1. dimolybdenum carbide in Pbcn, no. 60, Cl_i diffusion, highest TS for 3D diffusion, Cl coordination: 4 Mo + 3 C, off-lattice host C: r²SCAN Cl vibrational energy ħω (lowest of three modes, frozen host lattice) 45 meV, ħω_2 of Cl in the frozen host (ω1 ≤ ω2 ≤ ω3) 52 meV, highest of the three localised-mode energies of chlorine (frozen host) 64 meV
2. IrSi in Pnma, Cl migration by the interstitial mechanism, at the highest saddle for diffusion in three dimensions, Cl next to 2 Si and 2 Ir, host Si displaced off the lattice sites: r²SCAN lower local-mode energy ħω_⊥ of chlorine transverse to the path (frozen host) 36 meV, energy ħω of the higher of the two Cl modes transverse to the diffusion path (frozen lattice) 60 meV
3. diniobium nitride in P-31m, no. 162, V_Nb–Cl complex, Cl with 5 Nb and 4 N neighbors: r²SCAN Cl vibrational energy ħω (lowest of three modes, frozen host lattice) 19 meV, ħω_2 of Cl in the frozen host (ω1 ≤ ω2 ≤ ω3) 31 meV, highest of the three localised-mode energies of chlorine (frozen host) 39 meV
4. niobium nitride in P-6m2, no. 187, V_Nb–Cl complex, Cl with 6 N and 8 Nb neighbors: r²SCAN Cl vibrational energy ħω (lowest of three modes, frozen host lattice) 27 meV, ħω_2 of Cl in the frozen host (ω1 ≤ ω2 ≤ ω3) 27 meV, highest of the three localised-mode energies of chlorine (frozen host) 40 meV